Simulation summary

transition-state theory on HSE06-D3(BJ)//r2SCAN+rVV10 run on hydroxylated anatase TiO2(001) with 4.7 terminal OH/nm², reaction O-H* + TiBr4 → O-TiBr3* + HBr (first ligand exchange), 1.28 nm² surface cell (remark: r2SCAN+rVV10 missed its lab check on barriers; a lower path may exist) finished: log rate (base 10, s⁻¹ per free site) with the gas at 1 Torr as the initial state, at 300 °C = 2.1, log rate (base 10, s⁻¹ per free site) with the gas at 1 Torr as the initial state, at 400 °C = 1.9
transition-state theory on rev-vdW-DF2//r2SCAN+rVV10 run on H/Si(100)-(2×1) with one H at each end of every dimer, reaction Si-H* + GeBr4 → Si-GeBr3* + HBr (ligand exchange on a hydrogen-ended surface), 1.18 nm² supercell (remark: not checked against measurements) finished: lg(r/s⁻¹) per vacant site for reaction from the gas phase at 100 °C and 1 Torr = -11.3, lg(r/s⁻¹) per vacant site for reaction from the gas phase at 200 °C and 1 Torr = -8.5, lg(r/s⁻¹) per vacant site for reaction from the gas phase at 300 °C and 1 Torr = -6.7, lg(r/s⁻¹) per vacant site for reaction from the gas phase at 400 °C and 1 Torr = -5.4, decadic logarithm of the unimolecular rate constant (s⁻¹) for reaction of the adsorbed complex at 100 °C = -4.2, decadic logarithm of the unimolecular rate constant (s⁻¹) for reaction of the adsorbed complex at 200 °C = -0.5
transition-state theory on rev-vdW-DF2//r2SCAN+rVV10 run on MgF2(110), ligand transfer F* + AlCl(CH3)2 → CH3* + AlFCl(CH3), which hands CH3 to a top Mg atom (originally bonded to 5 F), 1.58 nm² cell (remark: r2SCAN+rVV10 missed its lab check on barriers; a higher saddle may lie on the way; a lower path may exist; the barrier may be largely the molecule's release from another site; the products lie above the transition state; the saddle may be that of another motion) finished: lg(r/s⁻¹) per free surface site at 350 °C, starting from the gas at a pressure of 1 Torr = -0.9, common logarithm of the elementary-step rate constant in s⁻¹ at 150 °C, referenced to the adsorbed state = -6.6, common logarithm of the elementary-step rate constant in s⁻¹ at 250 °C, referenced to the adsorbed state = -2.9, common logarithm of the elementary-step rate constant in s⁻¹ at 350 °C, referenced to the adsorbed state = -0.5
transition-state theory on r2SCAN+rVV10 run on otherwise clean GaN(10-10) surface, reaction N2H4(g) + H* → N2H3* + H2(g) (exchange with a surface group; the molecule's H atom bonds to the surface group's H atom, and the rest of the molecule stays on the surface) at a surface Ga atom, 1.32 nm² surface cell (remark: not checked against measurements) finished: log rate (base 10, s⁻¹ per free site) with the gas at 1 Torr as the initial state, at 700 °C = 2.3, log rate (base 10, s⁻¹ per free site) with the gas at 1 Torr as the initial state, at 900 °C = 2.2, log rate (base 10, s⁻¹ per free site) with the gas at 1 Torr as the initial state, at 1100 °C = 2.1, log k (base 10, s⁻¹) referenced to the adsorbed state, T = 700 °C = 3.7, log k (base 10, s⁻¹) referenced to the adsorbed state, T = 900 °C = 5.3, log k (base 10, s⁻¹) referenced to the adsorbed state, T = 1100 °C = 6.5
transition-state theory on RPBE//r2SCAN+rVV10 run on HfF4(100), ligand transfer F* + HBr → Br* + HF, which hands Br to a top Hf atom (originally bonded to 6 F), 1.52 nm² cell (remark: r2SCAN+rVV10 missed its lab check on barriers; a lower path may exist) finished: lg(r/s⁻¹) per free surface site at 150 °C, starting from the gas at a pressure of 1 Torr = -4.4, lg(r/s⁻¹) per free surface site at 250 °C, starting from the gas at a pressure of 1 Torr = -3.1, lg(r/s⁻¹) per free surface site at 350 °C, starting from the gas at a pressure of 1 Torr = -2.3
transition-state theory on r2SCAN+rVV10 run on bare (110) facet of RuO2, etch step CH3Cl(g) → CH3 (on 1 Ru) + Cl (on 1 Ru) (CH3Cl breaking its C-Cl bond), 1.18 nm² surface cell (remark: not checked against measurements; r2SCAN+rVV10's magnetism here may be an artefact) finished: lg(r/s⁻¹) per free surface site at 250 °C, starting from the gas at a pressure of 1 Torr = -1.2, lg(r/s⁻¹) per free surface site at 600 °C, starting from the gas at a pressure of 1 Torr = -0.1, common logarithm of the elementary-step rate constant in s⁻¹ at 25 °C, referenced to the adsorbed state = -9.3, common logarithm of the elementary-step rate constant in s⁻¹ at 250 °C, referenced to the adsorbed state = -0.1, common logarithm of the elementary-step rate constant in s⁻¹ at 600 °C, referenced to the adsorbed state = 4.8
transition-state theory on HSE06-D3(BJ)//r2SCAN+rVV10 with a ωB97M-V cluster correction run on non-crystalline SiO2 with 4.1 F atoms per square nanometre, etch step (*O)3SiF + H(g) → (*O)2SiHF + *O• (H• breaking the Si-O back bond, from the Si side), Si site with initial d(Si–F) = 1.56 Å and d(Si–O) = 1.61, 1.62, 1.63 Å, 1.45 nm² supercell (remark: r2SCAN+rVV10 missed its lab check on barriers; one patch of a glass that a learned potential made; one site of one small amorphous model; semilocal DFT tends to lower or remove radicals' barriers; the surface is metastable, as it has a lower form) finished: lg(r/s⁻¹) per free surface site at 25 °C, starting from the gas at a pressure of 1 Torr = -43.0, lg(r/s⁻¹) per free surface site at 250 °C, starting from the gas at a pressure of 1 Torr = -22.3, lg(r/s⁻¹) per free surface site at 600 °C, starting from the gas at a pressure of 1 Torr = -11.3
transition-state theory on ωB97M-V//r2SCAN+rVV10 run on β-ZrF4 (100) surface, ligand transfer F* + SiFCl3 → Cl* + SiF2Cl2, which hands Cl to a top Zr atom (originally bonded to 6 F), 1.54 nm² surface cell (remark: r2SCAN+rVV10 missed its lab check on barriers) finished: lg(r/s⁻¹) per free surface site at 150 °C, starting from the gas at a pressure of 1 Torr = -3.5, lg(r/s⁻¹) per free surface site at 250 °C, starting from the gas at a pressure of 1 Torr = -2.9, lg(r/s⁻¹) per free surface site at 350 °C, starting from the gas at a pressure of 1 Torr = -2.4, common logarithm of the elementary-step rate constant in s⁻¹ at 150 °C, referenced to the adsorbed state = 0.5, common logarithm of the elementary-step rate constant in s⁻¹ at 250 °C, referenced to the adsorbed state = 2.7, common logarithm of the elementary-step rate constant in s⁻¹ at 350 °C, referenced to the adsorbed state = 4.1